Within DFT-r2SCAN, Rh9PdPt2 (space group P4/mmm) is found to have a d_NN(Rh–Rh) of 2.70 Å, a distance between the nearest rhodium and palladium atoms of 2.71 Å and a distance between the nearest rhodium and platinum atoms of 2.71 Å.
Sr2Zn2Sn (space group C2/m) was studied in DFT-r2SCAN, where its unscreened intraband plasma energy equals 2.42 eV, its lowest unscreened intraband plasma energy over electric-field directions equals 1.65 eV, its lowest-energy plasmon equals 10.90 eV, its solar absorptance α_s (opaque) equals 48 %, its luminous transmittance of a 10 nm thick film equals 27 % and its spectral width of the indefinite-permittivity range equals 0.00 eV.
Within r²SCAN+U, CaCoP4O12 (space group C2/c) is found to have an E_hull of 0.0 meV/atom and a crystallographic density D_x of 2.97 g/cm^3.
Within DFT-r2SCAN, Sc2Rh12Si7 (space group P-3) is found to have a 450 nm reflectance of 52 %, a 550 nm reflectance of 58 %, a 633 nm reflectance of 59 % and a 650 nm reflectance of 58 %.
HfRhCu2 (space group I4/mmm) was studied in DFT-r2SCAN, where its Fermi-level density of states g(E_F) in the presence of SOC equals 0.31 per eV per atom and its cohesive energy with SOC equals 5.25 eV/atom.
RbKAuI (space group R3m) was studied in r²SCAN+rVV10, where its E_f equals -0.89 eV/atom.
Within r²SCAN+rVV10, Y2Br3 (space group C2/m) is found to have an electron effective mass of 1.80 mₑ.
Tl4Ru2OCl10 (space group I4/mmm) was studied in r²SCAN+rVV10, where its in-plane (ab) hole effective mass equals 1.4 mₑ and its c-axis hole mass m_h,c equals 0.59 mₑ.
Within DFT-r2SCAN, NbRh3Zn2 (space group P4/mmm) is found to have a lightness in the CIE L*a*b* color space of 76, an a* value of 0.00, a b* of 0.00 and a C*_ab of 0.00.
Within r²SCAN+rVV10 shifted to the HSE06 gap, Cs5Tc2N6 (space group C2/c) is found to have a calculated optical absorption onset relative to E_g of 0.03 eV, an E_onset (direct absorption, α = 10/μm) of 3.10 eV, a coefficient of direct absorption for 589 nm light of 0.76 per μm and an ideal solar cell efficiency for a 0.5 μm thick absorber with direct absorption only of 14.2 %.
Tl3Sc3HfS8 (space group R-3m) was studied in DFT-r2SCAN, where its electron effective mass equals 0.73 mₑ.
Within DFT-r2SCAN, AgGaAl6 (space group P4/mmm) is found to have a spectral width of the indefinite-permittivity range of 0.00 eV and an average imaginary part of the interband relative permittivity (800–2500 nm) of 76.
Within DFT-r2SCAN, V12RhGa3 (space group Pmmm) is found to have a net magnetic moment μ of 0.00 μ_B/atom.
Rb2U2ZrS6 (space group C2/m) was studied in r²SCAN+rVV10, where its E_f equals -1.79 eV/atom.
LaCo2Ni3 (space group Pmma) was studied in DFT-r2SCAN, where its ρλ along the worst axis equals 21.4 ×10⁻¹⁶ Ω m² and its transport spin polarisation equals 52 %.
CrMn6GaN2 (space group P4/mmm) was studied in DFT-r2SCAN, where its n(Cr 3d) per atom summed over filled states equals 4.9, its E_F-referenced center of mass of the occupied Cr 3d partial DOS equals -2.57 eV, its n(Mn 3d) per atom summed over filled states equals 5.6, its E_F-referenced center of mass of the occupied Mn 3d partial DOS equals -3.16 eV, its n(Ga 4s) per atom summed over filled states equals 1.4 and its E_F-referenced center of mass of the occupied Ga 4s partial DOS equals -7.11 eV.